DFT results

Boltzmann equation in r2SCAN+rVV10 predicts that Er₂HfS₅ (space group #12) (temperature: 300) has an average lattice thermal conductivity at room temperature from the Boltzmann transport equation with r2SCAN of 5.65 W m-1 K-1, a smallest principal value of the lattice thermal conductivity tensor at room temperature from r²SCAN with van der Waals interactions of 2.10 W m-1 K-1, a lattice thermal conductivity anisotropy κ_max/κ_min at room temperature (dispersion-corrected r2SCAN) of 4, a mean phonon Γ/ω (r2SCAN+vdW, 300 K) of 1.9 % and a fraction of the phonon thermal conductivity carried by interband tunneling at room temperature (r2SCAN BTE) of 2.00 %. Boltzmann equation in r2SCAN predicts that CsNbTe₄W (space group #57) (temperature: 300) has an average lattice thermal conductivity at room temperature from the Boltzmann transport equation with r2SCAN of 1.92 W m-1 K-1, a minimum over directions of the lattice thermal conductivity κl at room temperature from r2SCAN Boltzmann transport of 0.50 W m-1 K-1, a lattice thermal conductivity anisotropy ratio κ_max/κ_min at room temperature (BTE, r2SCAN) of 5.30, an average phonon linewidth-to-frequency ratio at room temperature from the Boltzmann transport equation with r2SCAN of 0.97 % and a fraction of the phonon thermal conductivity carried by interband tunneling at room temperature (r2SCAN BTE) of 3.09 %. Boltzmann equation in r2SCAN+rVV10 gives Se₃Sr (space group #81) (temperature: 300) an average lattice thermal conductivity at room temperature from the Boltzmann transport equation with r2SCAN of 0.81 W m-1 K-1, a mean phonon Γ/ω (r2SCAN+vdW, 300 K) of 3.3 % and a wave-like tunneling fraction of the lattice thermal conductivity at room temperature from r2SCAN with van der Waals corrections of 41 %. Boltzmann equation in r2SCAN predicts that HgSnSr₂ (space group #225) (temperature: 300) has an average lattice thermal conductivity at room temperature from the Boltzmann transport equation with r2SCAN of 0.85 W m-1 K-1, a minimum over directions of the lattice thermal conductivity κl at room temperature from r2SCAN Boltzmann transport of 0.85 W m-1 K-1, a lattice thermal conductivity anisotropy ratio κ_max/κ_min at room temperature (BTE, r2SCAN) of 1.00, an average phonon linewidth-to-frequency ratio at room temperature from the Boltzmann transport equation with r2SCAN of 5.59 % and a fraction of the phonon thermal conductivity carried by interband tunneling at room temperature (r2SCAN BTE) of 12.14 %. Boltzmann equation in r2SCAN predicts that Al3CrO6 (space group R3) (temperature: 300, grain: 20) (remark: without scattering by spins) has an average lattice thermal conductivity at room temperature from the Boltzmann transport equation with r2SCAN of 28.43 W m-1 K-1, a minimum over directions of the lattice thermal conductivity κl at room temperature from r2SCAN Boltzmann transport of 27.92 W m-1 K-1, a lattice thermal conductivity anisotropy ratio κ_max/κ_min at room temperature (BTE, r2SCAN) of 1.05 and an average lattice thermal conductivity at room temperature for a grain size of 20 nm (r2SCAN) of 8.7 W m-1 K-1. Boltzmann equation in r2SCAN predicts that BeAlAsTe (space group R3m) (temperature: 300, grain: 20) has an average lattice thermal conductivity at room temperature from the Boltzmann transport equation with r2SCAN of 56.05 W m-1 K-1, a minimum over directions of the lattice thermal conductivity κl at room temperature from r2SCAN Boltzmann transport of 46.70 W m-1 K-1, a lattice thermal conductivity anisotropy ratio κ_max/κ_min at room temperature (BTE, r2SCAN) of 1.30, an average phonon linewidth-to-frequency ratio at room temperature from the Boltzmann transport equation with r2SCAN of 0.33 %, a fraction of the phonon thermal conductivity carried by interband tunneling at room temperature (r2SCAN BTE) of 0.12 % and an average lattice thermal conductivity at room temperature for a grain size of 20 nm (r2SCAN) of 6.9 W m-1 K-1. Boltzmann equation in r2SCAN+rVV10 gives Al₂GeMgN₄ (space group #31) (temperature: 300) an average lattice thermal conductivity at room temperature from the Boltzmann transport equation with r2SCAN of 90.10 W m-1 K-1, a smallest principal value of the lattice thermal conductivity tensor at room temperature from r²SCAN with van der Waals interactions of 84.8 W m-1 K-1, a lattice thermal conductivity anisotropy ratio κ_max/κ_min at room temperature (BTE, r2SCAN) of 1.10, an average phonon linewidth-to-frequency ratio at room temperature from the Boltzmann transport equation with r2SCAN of 0.29 % and a fraction of the phonon thermal conductivity carried by interband tunneling at room temperature (r2SCAN BTE) of 0.23 %. Boltzmann equation in r2SCAN+rVV10 gives As₂InRb₃ (space group #72) (temperature: 300) an average lattice thermal conductivity at room temperature from the Boltzmann transport equation with r2SCAN of 0.73 W m-1 K-1, a minimum over directions of the lattice thermal conductivity κl at room temperature from r2SCAN Boltzmann transport of 0.62 W m-1 K-1, a lattice thermal conductivity anisotropy ratio κ_max/κ_min at room temperature (BTE, r2SCAN) of 1.42 and a mean phonon Γ/ω (r2SCAN+vdW, 300 K) of 3.6 %. Boltzmann equation in r2SCAN gives MgAl2SiN4 (space group Pmn21) (temperature: 300, grain: 20) an average lattice thermal conductivity at room temperature from the Boltzmann transport equation with r2SCAN of 102.22 W m-1 K-1, a minimum over directions of the lattice thermal conductivity κl at room temperature from r2SCAN Boltzmann transport of 98.46 W m-1 K-1, a lattice thermal conductivity anisotropy ratio κ_max/κ_min at room temperature (BTE, r2SCAN) of 1.07, an average phonon linewidth-to-frequency ratio at room temperature from the Boltzmann transport equation with r2SCAN of 0.29 %, a fraction of the phonon thermal conductivity carried by interband tunneling at room temperature (r2SCAN BTE) of 0.29 % and an average lattice thermal conductivity at room temperature for a grain size of 20 nm (r2SCAN) of 15.4 W m-1 K-1. Boltzmann equation in r2SCAN predicts that Ag₃NO₃Se (space group #161) has an average lattice thermal conductivity at room temperature from the Boltzmann transport equation with r2SCAN of 0.86 W m-1 K-1, a minimum over directions of the lattice thermal conductivity κl at room temperature from r2SCAN Boltzmann transport of 0.83 W m-1 K-1, a lattice thermal conductivity anisotropy ratio κ_max/κ_min at room temperature (BTE, r2SCAN) of 1.09, an average phonon linewidth-to-frequency ratio at room temperature from the Boltzmann transport equation with r2SCAN of 4.78 % and a fraction of the phonon thermal conductivity carried by interband tunneling at room temperature (r2SCAN BTE) of 28.50 %. Boltzmann equation in r2SCAN+rVV10 predicts that Cd₂HgSe₄Zn (space group #111) (temperature: 300) has an average lattice thermal conductivity at room temperature from the Boltzmann transport equation with r2SCAN of 1.30 W m-1 K-1, a minimum over directions of the lattice thermal conductivity κl at room temperature from r2SCAN Boltzmann transport of 1.25 W m-1 K-1, a lattice thermal conductivity anisotropy ratio κ_max/κ_min at room temperature (BTE, r2SCAN) of 1.11, a mean phonon Γ/ω (r2SCAN+vdW, 300 K) of 3.9 % and a fraction of the phonon thermal conductivity carried by interband tunneling at room temperature (r2SCAN BTE) of 8.97 %. Boltzmann equation in r2SCAN+rVV10 gives cubic zinc telluride (temperature: 300, grain: 50) an average lattice thermal conductivity at room temperature from the Boltzmann transport equation with r2SCAN of 20.49 W m-1 K-1, a minimum over directions of the lattice thermal conductivity κl at room temperature from r2SCAN Boltzmann transport of 20.49 W m-1 K-1, a lattice thermal conductivity anisotropy ratio κ_max/κ_min at room temperature (BTE, r2SCAN) of 1.00, an average phonon linewidth-to-frequency ratio at room temperature from the Boltzmann transport equation with r2SCAN of 1.07 %, a fraction of the phonon thermal conductivity carried by interband tunneling at room temperature (r2SCAN BTE) of 0.72 % and an average lattice thermal conductivity at room temperature for a grain size of 50 nm (r2SCAN+rVV10) of 5.1 W m-1 K-1. Experimentally, ZnTe (F-43m) has a thermal conductivity of 0.18 W/(cm K) (cubic, 300 K). Boltzmann equation in r2SCAN predicts that InSnSbO6 (space group P42nm) (temperature: 300) has an average lattice thermal conductivity at room temperature from the Boltzmann transport equation with r2SCAN of 28.01 W m-1 K-1, a lattice thermal conductivity along the least conductive direction at room temperature (r2SCAN) of 25.7 W m-1 K-1, a lattice thermal conductivity anisotropy ratio κ_max/κ_min at room temperature (BTE, r2SCAN) of 1.26, an average phonon linewidth-to-frequency ratio at room temperature from the Boltzmann transport equation with r2SCAN of 0.84 % and a fraction of the phonon thermal conductivity carried by interband tunneling at room temperature (r2SCAN BTE) of 1.26 %. Boltzmann equation in r2SCAN+rVV10 predicts that Mg₆Se₇ (space group #164) (temperature: 300) has an average lattice thermal conductivity at room temperature from the Boltzmann transport equation with r2SCAN of 2.12 W m-1 K-1, a smallest principal value of the lattice thermal conductivity tensor at room temperature from r²SCAN with van der Waals interactions of 1.68 W m-1 K-1, a lattice thermal conductivity anisotropy κ_max/κ_min at room temperature (dispersion-corrected r2SCAN) of 1.4, a mean phonon Γ/ω (r2SCAN+vdW, 300 K) of 4.5 % and a fraction of the phonon thermal conductivity carried by interband tunneling at room temperature (r2SCAN BTE) of 16.33 %. Boltzmann equation in r2SCAN+rVV10 gives CdCs₂GeSe₄ (space group #15) (temperature: 300) an average lattice thermal conductivity at room temperature from the Boltzmann transport equation with r2SCAN of 0.28 W m-1 K-1, a minimum over directions of the lattice thermal conductivity κl at room temperature from r2SCAN Boltzmann transport of 0.26 W m-1 K-1, a lattice thermal conductivity anisotropy ratio κ_max/κ_min at room temperature (BTE, r2SCAN) of 1.19, a mean phonon Γ/ω (r2SCAN+vdW, 300 K) of 5.1 % and a wave-like tunneling fraction of the lattice thermal conductivity at room temperature from r2SCAN with van der Waals corrections of 46 %. Boltzmann equation in r2SCAN+rVV10 predicts that Ag2ZnGeTe4 (space group I-4) (temperature: 300) has an average lattice thermal conductivity at room temperature from the Boltzmann transport equation with r2SCAN of 1.24 W m-1 K-1, a minimum over directions of the lattice thermal conductivity κl at room temperature from r2SCAN Boltzmann transport of 1.24 W m-1 K-1, a lattice thermal conductivity anisotropy ratio κ_max/κ_min at room temperature (BTE, r2SCAN) of 1.00, an average phonon linewidth-to-frequency ratio at room temperature from the Boltzmann transport equation with r2SCAN of 3.97 % and a fraction of the phonon thermal conductivity carried by interband tunneling at room temperature (r2SCAN BTE) of 7.20 %. Boltzmann equation in r2SCAN gives B₆O₁₂Te (space group #58) (temperature: 300) an average lattice thermal conductivity at room temperature from the Boltzmann transport equation with r2SCAN of 36.07 W m-1 K-1, a lattice thermal conductivity along the least conductive direction at room temperature (r2SCAN) of 33.0 W m-1 K-1, a lattice thermal conductivity anisotropy ratio κ_max/κ_min at room temperature (BTE, r2SCAN) of 1.27, an average phonon linewidth-to-frequency ratio at room temperature from the Boltzmann transport equation with r2SCAN of 0.51 % and a fraction of the phonon thermal conductivity carried by interband tunneling at room temperature (r2SCAN BTE) of 0.91 %. Boltzmann equation in r2SCAN gives ScSbO4 (space group Cmmm) (temperature: 300) an average lattice thermal conductivity at room temperature from the Boltzmann transport equation with r2SCAN of 33.52 W m-1 K-1, a minimum over directions of the lattice thermal conductivity κl at room temperature from r2SCAN Boltzmann transport of 19.74 W m-1 K-1, a lattice thermal conductivity anisotropy ratio κ_max/κ_min at room temperature (BTE, r2SCAN) of 2.59, an average phonon linewidth-to-frequency ratio at room temperature from the Boltzmann transport equation with r2SCAN of 0.94 % and a fraction of the phonon thermal conductivity carried by interband tunneling at room temperature (r2SCAN BTE) of 0.82 %. Boltzmann equation in r2SCAN+rVV10 predicts that Be₂S₄Si (space group #111) (temperature: 300) has an average lattice thermal conductivity at room temperature from the Boltzmann transport equation with r2SCAN of 16.69 W m-1 K-1, a smallest principal value of the lattice thermal conductivity tensor at room temperature from r²SCAN with van der Waals interactions of 14.55 W m-1 K-1, a lattice thermal conductivity anisotropy κ_max/κ_min at room temperature (dispersion-corrected r2SCAN) of 1.2, a mean phonon Γ/ω (r2SCAN+vdW, 300 K) of 0.5 % and a fraction of the phonon thermal conductivity carried by interband tunneling at room temperature (r2SCAN BTE) of 1.52 %. Boltzmann equation in r2SCAN predicts that AlBa₃LaO₈Ti (space group #7) (temperature: 300) has an average lattice thermal conductivity at room temperature from the Boltzmann transport equation with r2SCAN of 1.22 W m-1 K-1, a minimum over directions of the lattice thermal conductivity κl at room temperature from r2SCAN Boltzmann transport of 1.05 W m-1 K-1, a lattice thermal conductivity anisotropy ratio κ_max/κ_min at room temperature (BTE, r2SCAN) of 1.27, a mode-averaged phonon linewidth normalized by frequency at room temperature with the r2SCAN meta-GGA of 4.1 % and a fraction of the phonon thermal conductivity carried by interband tunneling at room temperature (r2SCAN BTE) of 34.49 %. Boltzmann equation in r2SCAN gives SrSi4O9 (space group P-6c2) (temperature: 300) an average lattice thermal conductivity at room temperature from the Boltzmann transport equation with r2SCAN of 3.55 W m-1 K-1, a lattice thermal conductivity along the least conductive direction at room temperature (r2SCAN) of 2.17 W m-1 K-1, a κph anisotropy (most conductive over least conductive direction) at room temperature in r2SCAN of 2.9, a mode-averaged phonon linewidth normalized by frequency at room temperature with the r2SCAN meta-GGA of 2.3 % and a fraction of the phonon thermal conductivity carried by interband tunneling at room temperature (r2SCAN BTE) of 21.71 %. Boltzmann equation in r2SCAN predicts that LiCuTe (space group F-43m) (temperature: 300) has an average lattice thermal conductivity at room temperature from the Boltzmann transport equation with r2SCAN of 5.12 W m-1 K-1, a minimum over directions of the lattice thermal conductivity κl at room temperature from r2SCAN Boltzmann transport of 5.12 W m-1 K-1, a lattice thermal conductivity anisotropy ratio κ_max/κ_min at room temperature (BTE, r2SCAN) of 1.00, a mode-averaged phonon linewidth normalized by frequency at room temperature with the r2SCAN meta-GGA of 2.2 % and a fraction of the phonon thermal conductivity carried by interband tunneling at room temperature (r2SCAN BTE) of 2.23 %. Boltzmann equation in r2SCAN gives behierite (tantalum borate) (temperature: 300) an average lattice thermal conductivity at room temperature from the Boltzmann transport equation with r2SCAN of 46.18 W m-1 K-1, a minimum over directions of the lattice thermal conductivity κl at room temperature from r2SCAN Boltzmann transport of 43.24 W m-1 K-1, a lattice thermal conductivity anisotropy ratio κ_max/κ_min at room temperature (BTE, r2SCAN) of 1.20, an average phonon linewidth-to-frequency ratio at room temperature from the Boltzmann transport equation with r2SCAN of 0.65 % and a fraction of the phonon thermal conductivity carried by interband tunneling at room temperature (r2SCAN BTE) of 0.98 %. Boltzmann equation in r2SCAN predicts that Ga₃In₂O₉Y (space group #185) (temperature: 300) has an average lattice thermal conductivity at room temperature from the Boltzmann transport equation with r2SCAN of 13.29 W m-1 K-1, a lattice thermal conductivity along the least conductive direction at room temperature (r2SCAN) of 12.6 W m-1 K-1, a lattice thermal conductivity anisotropy ratio κ_max/κ_min at room temperature (BTE, r2SCAN) of 1.17, an average phonon linewidth-to-frequency ratio at room temperature from the Boltzmann transport equation with r2SCAN of 1.80 % and a fraction of the phonon thermal conductivity carried by interband tunneling at room temperature (r2SCAN BTE) of 5.36 %. Boltzmann equation in r2SCAN+rVV10 predicts that LuOSi₃ (space group #164) (temperature: 300) has an average lattice thermal conductivity at room temperature from the Boltzmann transport equation with r2SCAN of 15.87 W m-1 K-1, a smallest principal value of the lattice thermal conductivity tensor at room temperature from r²SCAN with van der Waals interactions of 4.51 W m-1 K-1, a lattice thermal conductivity anisotropy κ_max/κ_min at room temperature (dispersion-corrected r2SCAN) of 4.8, a mean phonon Γ/ω (r2SCAN+vdW, 300 K) of 0.9 % and a fraction of the phonon thermal conductivity carried by interband tunneling at room temperature (r2SCAN BTE) of 1.74 %. Boltzmann equation in r2SCAN predicts that MgZnO2 (space group Pna21) (temperature: 300) has an average lattice thermal conductivity at room temperature from the Boltzmann transport equation with r2SCAN of 25.66 W m-1 K-1, a lattice thermal conductivity along the least conductive direction at room temperature (r2SCAN) of 24.1 W m-1 K-1, a lattice thermal conductivity anisotropy ratio κ_max/κ_min at room temperature (BTE, r2SCAN) of 1.19, an average phonon linewidth-to-frequency ratio at room temperature from the Boltzmann transport equation with r2SCAN of 0.86 % and a fraction of the phonon thermal conductivity carried by interband tunneling at room temperature (r2SCAN BTE) of 0.99 %. Boltzmann equation in r2SCAN gives Ag₂MgSiTe₄ (space group #121) (temperature: 300) an average lattice thermal conductivity at room temperature from the Boltzmann transport equation with r2SCAN of 1.18 W m-1 K-1, a minimum over directions of the lattice thermal conductivity κl at room temperature from r2SCAN Boltzmann transport of 0.94 W m-1 K-1, a lattice thermal conductivity anisotropy ratio κ_max/κ_min at room temperature (BTE, r2SCAN) of 1.39, an average phonon linewidth-to-frequency ratio at room temperature from the Boltzmann transport equation with r2SCAN of 3.89 % and a fraction of the phonon thermal conductivity carried by interband tunneling at room temperature (r2SCAN BTE) of 7.65 %. Boltzmann equation in r2SCAN gives RaO (space group P63/mmc) (temperature: 300) an average lattice thermal conductivity at room temperature from the Boltzmann transport equation with r2SCAN of 3.61 W m-1 K-1, a minimum over directions of the lattice thermal conductivity κl at room temperature from r2SCAN Boltzmann transport of 3.39 W m-1 K-1, a lattice thermal conductivity anisotropy ratio κ_max/κ_min at room temperature (BTE, r2SCAN) of 1.19, a mode-averaged phonon linewidth normalized by frequency at room temperature with the r2SCAN meta-GGA of 5.4 % and a fraction of the phonon thermal conductivity carried by interband tunneling at room temperature (r2SCAN BTE) of 5.10 %. Boltzmann equation in r2SCAN+D4 gives MoSeS (space group P-6m2) (temperature: 300) an average lattice thermal conductivity at room temperature from the Boltzmann transport equation with r2SCAN of 46.66 W m-1 K-1, a minimum over directions of the lattice thermal conductivity κl at room temperature from r2SCAN Boltzmann transport of 1.15 W m-1 K-1, a lattice thermal conductivity anisotropy κ_max/κ_min at room temperature (dispersion-corrected r2SCAN) of 60.4, a mean phonon Γ/ω (r2SCAN+vdW, 300 K) of 0.3 % and a fraction of the phonon thermal conductivity carried by interband tunneling at room temperature (r2SCAN BTE) of 0.00 %. Boltzmann equation in r2SCAN predicts that ZnGa3ON3 (space group R3m) (temperature: 300, grain: 20) has an average lattice thermal conductivity at room temperature from the Boltzmann transport equation with r2SCAN of 59.24 W m-1 K-1, a minimum over directions of the lattice thermal conductivity κl at room temperature from r2SCAN Boltzmann transport of 46.43 W m-1 K-1, a lattice thermal conductivity anisotropy ratio κ_max/κ_min at room temperature (BTE, r2SCAN) of 1.41, an average phonon linewidth-to-frequency ratio at room temperature from the Boltzmann transport equation with r2SCAN of 0.55 %, a fraction of the phonon thermal conductivity carried by interband tunneling at room temperature (r2SCAN BTE) of 1.29 % and an average lattice thermal conductivity at room temperature for a grain size of 20 nm (r2SCAN) of 11.3 W m-1 K-1. Boltzmann equation in r2SCAN+rVV10 gives Al₂GaInSb₄ (space group #82) (temperature: 300) an average lattice thermal conductivity at room temperature from the Boltzmann transport equation with r2SCAN of 18.83 W m-1 K-1, a minimum over directions of the lattice thermal conductivity κl at room temperature from r2SCAN Boltzmann transport of 17.21 W m-1 K-1, a lattice thermal conductivity anisotropy ratio κ_max/κ_min at room temperature (BTE, r2SCAN) of 1.14, an average phonon linewidth-to-frequency ratio at room temperature from the Boltzmann transport equation with r2SCAN of 0.50 % and a fraction of the phonon thermal conductivity carried by interband tunneling at room temperature (r2SCAN BTE) of 0.30 %. Boltzmann equation in r2SCAN predicts that aluminum monosulfide (space group #10) (temperature: 300) has an average lattice thermal conductivity at room temperature from the Boltzmann transport equation with r2SCAN of 10.64 W m-1 K-1, a lattice thermal conductivity along the least conductive direction at room temperature (r2SCAN) of 1.45 W m-1 K-1, a κph anisotropy (most conductive over least conductive direction) at room temperature in r2SCAN of 13.8, a mode-averaged phonon linewidth normalized by frequency at room temperature with the r2SCAN meta-GGA of 0.8 % and a fraction of the phonon thermal conductivity carried by interband tunneling at room temperature (r2SCAN BTE) of 3.01 %.